Computed values

| compound | space group | method | result |
|---|---|---|---|
| V$_2$Nb$_5$ | R$\bar{3}$m | r²SCAN | theoretical density 8.043 g/cm3; mean nearest-neighbor separation 2.702 Å; lattice parameter a 4.540 Å; c lattice constant 19.65 Å; average distance from the V site to its 8 nearest neighbors 2.767 Å |
| BeCd$_5$Se$_2$Te$_4$ | P3m1 | r²SCAN | theoretical density 5.540 g/cm3; mean nearest-neighbor separation 2.664 Å; lattice parameter a 4.418 Å; c lattice constant 21.98 Å; average distance from the Be site to its 4 nearest neighbors 2.597 Å |
| LiAlSnS4 | I-4 | HSE | theoretical density 2.833 g/cm3; mean nearest-neighbor separation 2.307 Å; lattice parameter a 5.713 Å; c lattice constant 10.09 Å; average distance from the Li site to its 4 nearest neighbors 2.470 Å |
| Na3LiTe2 | P-4m2 | r²SCAN | theoretical density 3.065 g/cm3; mean nearest-neighbor separation 3.061 Å; lattice parameter a 5.022 Å; c lattice constant 7.113 Å; average distance from the Te site to its 8 nearest neighbors 3.078 Å |